* orthorhombic NiSi (space group Pnma, no. 62), +1.5% uniaxial strain along [010]: DFT-r2SCAN λ_e-ph 0.206, 300 K electron mean free path 15.87 nm
* ZrTi3Cu4 (space group P4mm), on the lattice of ZrTi3Au4: DFT-PBEsol (remark: doubtful) λ_e-ph 0.388
* Al2Ni3Y (space group Cmmm, no. 65), on the lattice of YNi3Ga2: DFT-PBEsol λ_e-ph 0.389, 300 K electron mean free path 6.270 nm
* Pd3Si (space group C2/m, no. 12): DFT-PBEsol λ_e-ph 0.121, 300 K electron mean free path 19.07 nm
* Pt3W (space group Pm-3m, no. 221): DFT-r2SCAN (remark: doubtful) λ_e-ph 1.630, 300 K electron mean free path 1.067 nm
* Ag2CaLa (space group Fm-3m, no. 225): DFT-r2SCAN λ_e-ph 0.464, 300 K electron mean free path 5.648 nm
* MgScCu4 (space group F-43m), on the lattice of MgYCu4: DFT-r2SCAN λ_e-ph 0.306, 300 K electron mean free path 8.825 nm
* RuW (space group P-1, no. 2): DFT-PBEsol (remark: doubtful: it relaxed to a cell whose proportions differ from the given one's by over 8%) λ_e-ph 0.500, 300 K electron mean free path 5.890 nm